{"compound": "monoclinic hafnium oxide", "system": "Ir(Hf), charge +2, spin 3/2, about C1 symmetry, nucleus: Hf with 7 O at 2.02 to 2.40 Å, 3.39 Å from the atom with the most spin", "method": "r²SCAN on HSE06 geometries", "remark": "hardly checked against measurements for such a metal; the ground state is unsure; the isotropic part lacks core polarization", "isotropic component of the ¹⁷⁷Hf hyperfine tensor [MHz]": 5.33, "¹⁷⁷Hf anisotropic hyperfine parameter b (A∥ = a + 2b) [MHz]": 0.64}